Computed values

When Ga2BaGeO6 [R-3] (ordering with R-3 symmetry, 33% of pairs unlike) is calculated with MACE-MPA-0 (machine-learned potential), the E_rel (reference: R-3 ordering, 67% unlike pairs) is 66.66 meV atom⁻¹.
When ordered ScIn0.5Ga0.5O3 [R3] (ordering with R3 symmetry, 67% of pairs unlike) is calculated with TPSS (remark: doubtful: it includes the strain energy of another functional's geometry), the E_rel (reference: R-3 ordering, 67% unlike pairs) is -5.146 meV atom⁻¹.